Simulation summary

crystal, symmetry, system, functional, remark, result
gaseous AsMe(NHMe), -, name: methyl(methylamido)arsenic, ωB97M-V//ωB97X-D3(BJ), not checked against measurements, adiabatic electron affinity E_ea 0.60 eV
amorphous In-Ga-Zn oxide (In:Ga:Zn = 4:1:1), -, "In atom (with a share of the trapped electrons; neighbours O at 2.13, 2.14, 2.18 and 2.49 Å; nearest metal In at 2.82 Å; 5.17 Å from the defect) at interstitial H (charge -1; as a hydroxyl; nearest metals In at 2.4 Å, Zn at 2.5 Å, In at 2.5 Å, In at 2.8 Å and In at 2.9 Å)", r2SCAN ΔSCF, "not checked against measurements; a learned potential made the glass; metals trap two of the electrons, and in HSE06 such forms are almost never as stable as charge +1; includes a lasting rearrangement of the glass; without the cell's charged background, about 0.2 eV higher per unit of positive charge", "In 3d chemical shift in binding energy, referenced to the average of all In sites in the defect-free film -0.35 eV"
Si, -, "pair made of a substitutional As atom and a substitutional As atom (As_Si–As_Si), charge 0, atom: As with 3 Si at 2.35 Å, part of the defect", PBEsol ΔSCF on r2SCAN geometries, such values missed their lab check; one k-point can split like atoms by about 0.3 eV, As 3d binding energy minus that of arsenic substituting for silicon in charge state +1 -1.26 eV
H-covered diamond(111), -, "reaction H(g) + H* → H2(g) (abstraction by a radical) at a surface C atom, in-plane supercell area 0.88 nm²", HSE06-D3(BJ)//r2SCAN+rVV10, not checked against measurements, "reactant adsorption energy (negative if bound) 0.01 eV; energy change on going from the separated reactants to the separated products -0.07 eV; reaction energy from separated reactants to adsorbed products, before desorption -0.15 eV; desorption energy of the gaseous product 0.08 eV"
dissociation of Al(NH2)2⁺ into Al(NH2) and NH2⁺ in the gas phase, -, -, ωB97M-V//ωB97X-D3(BJ), not checked against measurements, dissociation energy (T = 0 K) 7.10 eV
"Si0.5Ge0.5(100)-(2×1), with one H on each dimer atom", -, "etch step (*Si)2(*SiH)GeF + HF(g) + H2O(g) → (*Si)2GeF2 + *SiH2 + H2O(g) (HF breaking the Ge-Si dimer bond, with H2O as the proton's relay), at a site where one Ge atom starts bonded to F at 1.76, Si at 2.40, Si at 2.41, Si at 2.45 Å, 1.22 nm² cell", RPBE//r2SCAN+rVV10, not checked against measurements; one random arrangement of the alloy, "joint adsorption energy of both molecules prior to reaction, with negative values for bound states -0.41 eV; energy change of reaction, separated reactants to products after desorption -0.23 eV; reaction energy from the separated reactants to the adsorbed products, before desorption -0.21 eV; product desorption energy -0.02 eV"
surface reaction Ta(CH3O)(NH3)* → Ta(NH3)* + CH3O* on the N termination of ε-phase TaN(10-11), -, -, harmonic transition-state theory on rev-vdW-DF2, this method missed its lab check on barriers, "log10 k_fwd (s⁻¹) at 200 °C 0.3; log10 k_fwd (s⁻¹) at 300 °C 2.2; log10 k_fwd (s⁻¹) at 400 °C 3.6; log10 of the site-normalized backward rate constant in s⁻¹ at unit coverages, 300 °C 2.9"
"slab model of the cubic ZrO2 (100) surface (Fm-3m, free-standing, 8 cation layers)", -, "uncovered surfaces, symmetry kept fixed", r2SCAN+rVV10, not checked against measurements; keeps its phase only while its symmetry is held; the k-mesh can miss a band edge, ionisation energy I (mean of top and bottom faces) 6.96 eV; electron affinity averaged over both surfaces 4.24 eV; theoretical E_g (counting any surface states) 2.73 eV
charge-compensated wurtzite AlN with 2.08% of the cation sites and 2.08% of the N sites vacant, -, "no applied stress, Al47N47 supercell, polarization reversed uniformly by way of the layered hexagonal phase", DFT-PBEsol, -, "c-axis spontaneous polarization, half the polarization change on switching 125.5 μC/cm²"
Si2 W1, I4/mmm, "Ga substituting for Si at the (110) stacking fault, displacement vector 1/4[1-11]", DFT (r2SCAN), not checked against measurements, "ΔE_seg (site adjacent to the fault plane, nearest position, negative = segregation favored) -0.147 eV"
wurtzite AlN with In on 25% of the cation sites, -, "stress-free, one quasi-random Al36In12N48 cell, lowest unconstrained path found for polarization reversal in 48 formula units", DFT-PBEsol, not checked against measurements, polarization reversal barrier 93.7 meV per formula unit
amorphous indium gallium zinc oxide with an atomic ratio of In:Ga:Zn = 1:1:2, -, "In atom (bonded to 6 O; 3.64 Å from the defect) at an O vacancy holding one H (charge -1; as H on metal; the missing O was bonded to 2 In and 2 Zn; nearest metals In at 1.7 Å, Zn at 1.9 Å, Zn at 2.0 Å, Zn at 2.6 Å and Zn at 3.3 Å)", LAK on r2SCAN geometries, "such values missed their lab check, which had only other elements; a learned potential made the glass; it may ionize in a larger cell; metals trap two of the electrons, and in HSE06 such forms are almost never as stable as charge +1; includes a lasting rearrangement of the glass", ¹¹⁵In quadrupolar coupling constant C_Q 138 MHz
gaseous NH3, -, partial pressure 10 Pa in 100 Pa of N2, unimolecular rate theory on r2SCAN-D4//PBE0-D3(BJ), the same calculation in ωB97M-V missed its lab check on main-group rates, common logarithm of the upper bound to the total one-step unimolecular thermal decomposition rate in s⁻¹ at 100 °C -48.9; common logarithm of the upper bound to the total one-step unimolecular thermal decomposition rate in s⁻¹ at 200 °C -36.3; common logarithm of the upper bound to the total one-step unimolecular thermal decomposition rate in s⁻¹ at 300 °C -28.1; common logarithm of the upper bound to the total one-step unimolecular thermal decomposition rate in s⁻¹ at 400 °C -22.3
2H-WSe2, -, Si interstitial defect (Si_i), DD-RSH-CAM, a lower state may be missing; a charge may not be stable; this method missed its lab check, (-1/0) charge transition level above the VBM 0.86 eV; (-1/0) charge transition level below the CBM 0.65 eV; (-2/-1) charge transition level above the VBM 0.86 eV; (-2/-1) charge transition level below the CBM 0.65 eV
BBB(ads) → B2(ads) + B(ads) on Si-terminated tetragonal MoSi2(112), -, -, harmonic transition-state theory on optB88-vdW//rev-vdW-DF2, "the same calculation in rev-vdW-DF2 missed its lab check on barriers; the saddle has no imaginary mode on a rigid slab; the surface itself rearranges; the barrier may be too low, as DFT didn't follow the whole path", log10 k_fwd (s⁻¹) at 200 °C 2.1; log10 k_fwd (s⁻¹) at 300 °C 4.0; log10 k_fwd (s⁻¹) at 400 °C 5.3
"Sb-doped SiGe (F-43m, 7.3×10²⁰ cm⁻³, 3.12% of Ge sites substituted)", -, "neutral dopants arranged periodically in an ordered alloy, fixed undoped r2SCAN cell, without spin-orbit interaction", TASK on r2SCAN geometries, not checked against measurements, "VBM shift upon doping, with host-core alignment -0.047 eV; VBM spectral weight 100 %; fraction of the valence band edge state on antimony 2.4 %; CBM shift upon doping, with host-core alignment -0.079 eV; remaining spectral weight at the bottom of the conduction band 98 %; Sb character of the CBM 4.5 %"